Calculated properties

According to DFT-PBEsol, AgCd2GaS4 in #121 has an effective mass of electrons of 0.12 m_0.